Simulation summary

1. Li2WO4(IV), for T = 300 K: r2SCAN meta-GGA lattice thermal conductivity along the a axis within a single 100 nm grain 3.0 W/mK, lattice contribution to the thermal conductivity along b within one grain of size 100 nm 2.5 W/mK, c-axis κph within one 100 nm crystallite 4.6 W/mK